Computed values

Crystal  Space group  System  Functional  Remark  Result
ordered CdSe0.5Te0.5  I-42d, no. 122  at 1 GPa  r²SCAN  -  calculated minimum vertical band gap 1.091 eV
AgInSTe  I212121, no. 24  -  HSE06  -  calculated minimum vertical band gap 1.151 eV
InN3ScY  P3m1, no. 156  -  PBEsol  -  calculated minimum vertical band gap 1.973 eV
Cs4Cu4Te3Se  Cm  -1.5% uniaxial strain along [100]  r²SCAN  -  calculated minimum vertical band gap 1.792 eV
Ga3S2SeTe3Tl3  P1, no. 1  -  HSE06+D3(BJ)  doubtful  calculated minimum vertical band gap 1.171 eV
Br2Li4O  I4/mmm, no. 139  +2.25% uniaxial strain along [110], other dimensions held  HSE06  -  calculated minimum vertical band gap 6.066 eV; energy difference ΔE with respect to the unstrained lattice 1.738 meV per atom; applied uniaxial stress (σ > 0 for tension) 1.601 GPa
ordered BeS0.5Se0.5  I-42d, no. 122  -  WC  -  calculated minimum vertical band gap 4.390 eV
ordered Ba1.5Sr0.5GeTe4  Pm, no. 6  -  B3LYP  -  calculated minimum vertical band gap 1.709 eV